formula	system	method	average Bader charge per Nd atom [e]	average Bader charge per Zr atom [e]	average Bader charge per O atom [e]
P21/c ZrO2 with 6.25% of the cations replaced by Nd, charge-balanced by O vacancies at 1.56% site concentration	clamped to the polar phase's (001) plane at 0% biaxial strain, in its own lowest orientation, one quasi-random Zr30Nd2O63 cell	r²SCAN+rVV10	2.19	2.68	-1.34